r2SCAN meta-GGA gives tetragonal Cu2GaBTe4 [I-4, tetragonal] a lowest zone-centre optic mode frequency (negative when imaginary) of 63.18 1/cm.